Simulation summary

formula; symmetry; case; method; calculated band gap [eV]
orthorhombic SrMoO₄(100) slab; Cmcm, #63; 11.4 Å film; HSE12; 6.06
tetragonal Zr₂N(001) slab; I4₁/amd, #141; 11.9 Å film; r2SCAN meta-GGA; 0.00